At the rVV10 level, 2H-tungsten disulfide (sheared by +3.6% between the [1$\bar{1}$00] and [0001] axes) shows an energy relative to the unstrained cell of 1.038 meV/atom and a shear stress of 0.472 GPa. According to SCAN+rVV10, Ir$_{3}$Si (space group #225) has a density of states within about 0.2 eV of the Fermi level of 1.191 states/eV per atom and a mean Fermi velocity of 2.573 10⁵ m/s. At the v2-sregTM level, CV$_{2}$ (space group #164) (+1% equibiaxial strain in (11$\bar{2}$0)) (remark: doubtful: the average over energy may be far from the value at the Fermi level itself, and can even change the other way) shows a density of states within about 0.2 eV of the Fermi level of 0.445 states/eV per atom. According to r2SCAN, Pd$_{3}$Cu$_{3}$Au$_{2}$ (space group #65) (+2% equibiaxial strain in (001)) has a density of states within about 0.2 eV of the Fermi level of 0.403 states/eV per atom, an energy relative to the unstrained cell of 4.354 meV/atom and a mean in-plane stress, positive in tension of 2.133 GPa. At the PBEsol level, In$_{4}$GaPSb$_{4}$ (space group #160) shows a volume of 31.7 Å³/atom. According to HSE06, Ca3FeRuO8 (space group R3m) has a magnetic moment of 0.40 μB/atom. At the r2SCAN level, MnNi$_{5}$Cu$_{2}$ (space group #139) shows a density of states within about 0.2 eV of the Fermi level of 0.545 states/eV per atom, a spin polarisation near the Fermi level of -48.05 % and a largest spin moment on one atom of 3.520 μB. According to PET-OMat-S (machine-learned potential), TiTaNiCu$_{2}$ (space group #129) (-3.6% equibiaxial strain in (110)) has a volume of 13.3 Å³/atom.